DFT results

CuLaSeS [P21/c] was studied in r²SCAN shifted to the HSE06 gap, where its calculated blueshift of the absorption onset from the bandgap equals 0.06 eV, its direct absorption onset at α = 10 μm⁻¹ equals 2.62 eV, its linear absorption coefficient (direct transitions, 589 nm) equals 3.2 per μm and its limiting efficiency of a 0.5-micrometre-thick solar cell based on the direct absorption spectrum equals 27.0 %.
Within r²SCAN+rVV10 shifted to the HSE06 gap, PuRbTeBr2 [Cmcm] is found to have a calculated blueshift of the absorption onset from the bandgap of 0.00 eV, a direct absorption onset at α = 10 μm⁻¹ of 1.24 eV, a linear absorption coefficient (direct transitions, 589 nm) of 4.7 per μm and a limiting efficiency of a 0.5-micrometre-thick solar cell based on the direct absorption spectrum of 33.3 %.
Within r²SCAN+rVV10 shifted to the HSE06 gap, Eu2TeI2 [P-3m1] is found to have a calculated blueshift of the absorption onset from the bandgap of 0.28 eV, a direct absorption onset at α = 10 μm⁻¹ of 2.21 eV, a linear absorption coefficient (direct transitions, 589 nm) of 0.00 per μm and a limiting efficiency of a 0.5-micrometre-thick solar cell based on the direct absorption spectrum of 16.5 %.
Within r²SCAN shifted to the HSE06 gap with spin–orbit coupling, Sc2UCa3As6 [C2/m] is found to have a calculated blueshift of the absorption onset from the bandgap of 0.13 eV, a direct absorption onset at α = 10 μm⁻¹ of 1.75 eV, a linear absorption coefficient (direct transitions, 589 nm) of 34 per μm and a limiting efficiency of a 0.5-micrometre-thick solar cell based on the direct absorption spectrum of 29.6 %.